Computed values

Crystal  Symmetry  Case  Theory  Computed bandgap energy [eV]  lab value
monoclinic InAgRbCl6  C2  (100) slab, 10.4 Å film  DFT-LDA  0.00  -
CaBe2Ge2-type Pd2SrSb2  -  -  HSE06 hybrid DFT  0.00  band gap 0 eV (CaBe2Ge2 type, a metal, no gap)
pyrochlore Sc2Si2O7  Fd-3m  -  vdW-DF  3.83  -
monoclinic GeSbTe3  Cm  -  rev-vdW-DF2  0.00  -
monoclinic CaOCl  C2/m  -  r²SCAN+D3(BJ)  3.36  -
monoclinic Pt2S3Se  P21/m  -  HSE06+D3  1.04  -
orthorhombic RhMg2Sr  Cmcm  (001) slab, 4.0 Å film  HSE06 hybrid DFT  0.00  -
tetragonal Mg2SeTe  I-42d  (110) slab, 13.1 Å film  HISS  3.74  -